1. ClCuI in P-1: HSEsol (remark: doubtful: the run may have ended in a false, metastable or unconverged electronic or spin state) density of states within about 0.2 eV of the Fermi energy 0.378 states/eV per atom
2. Ni$_{6}$Pt in R-3m: PBEsol density of states within about 0.2 eV of the Fermi energy 1.639 states/eV per atom, DOS spin polarization near E$_{F}$ -78.14 %, maximum atom-resolved spin moment 0.714 Bohr magnetons
3. BiTi in P4/nmm, free-standing 2D crystal, 3 ML: r2SCAN density of states within about 0.2 eV of the Fermi energy 0.693 states/eV per atom
4. IrLaNi$_{2}$(11-20) surface in R3m, d$_{slab}$ = 4.2 Å: PBEsol density of states within about 0.2 eV of the Fermi energy 1.467 states/eV per atom
5. NpOSe in P4/nmm: PBEsol (remark: doubtful) density of states within about 0.2 eV of the Fermi energy 2.020 states/eV per atom, DOS spin polarization near E$_{F}$ 99.55 %
6. CaRh2Ge2 in P4/nmm, (100) surface, 6.3 Å film: HSE06 density of states within about 0.2 eV of the Fermi energy 0.389 states/eV per atom
7. CuPd$_{2}$Zr in Pmmn: HSE06 density of states within about 0.2 eV of the Fermi energy 0.316 states/eV per atom
8. Pd$_{6}$SiSn$_{2}$(10-10) surface in P-62m, d$_{slab}$ = 6.0 Å: PBEsol density of states within about 0.2 eV of the Fermi energy 0.331 states/eV per atom
9. B$_{2}$BaRh$_{2}$(101) surface in I4/mmm, d$_{slab}$ = 3.7 Å: r2SCAN+SOC (remark: doubtful) density of states within about 0.2 eV of the Fermi energy 0.584 states/eV per atom
10. In$_{5}$SrY$_{4}$ in P4/mmm: r2SCAN density of states within about 0.2 eV of the Fermi energy 0.517 states/eV per atom
11. Se$_{8}$SnTi$_{2}$Zr in C2/m, free-standing 2D crystal, 1 monolayer: r2SCAN density of states within about 0.2 eV of the Fermi energy 0.108 states/eV per atom
12. Fe$_{2}$Mn$_{5}$Ni$_{3}$(110) surface in Cmmm, d$_{slab}$ = 6.9 Å: PBEsol (remark: doubtful) density of states within about 0.2 eV of the Fermi energy 1.016 states/eV per atom, DOS spin polarization near E$_{F}$ 17.84 %, maximum atom-resolved spin moment 3.657 Bohr magnetons
13. PtSe$_{3}$TeV in Pm, free-standing 2D crystal, 1 monolayer: optB86b-vdW density of states within about 0.2 eV of the Fermi energy 0.380 states/eV per atom, DOS spin polarization near E$_{F}$ 69.79 %, maximum atom-resolved spin moment 1.082 Bohr magnetons
14. AgAu$_{6}$In$_{3}$(100) surface in P2$_{1}$/m, d$_{slab}$ = 8.2 Å: r2SCAN+SOC density of states within about 0.2 eV of the Fermi energy 0.281 states/eV per atom
15. CuSiY in P-6m2: HSE06 density of states within about 0.2 eV of the Fermi energy 0.429 states/eV per atom, average Fermi velocity 5.254 10⁵ m/s
16. GeOSc(100) surface in P4/nmm, d$_{slab}$ = 7.4 Å: PBEsol density of states within about 0.2 eV of the Fermi energy 0.451 states/eV per atom